compound; symmetry; method; mass density [g/cm^3]; formation energy with respect to competing phases [meV per atom]; electronic density of states at the Fermi level N(EF) [per eV per atom]
Ir₂As; Fm3̄m; r2SCAN; 16.21; 227; 0.28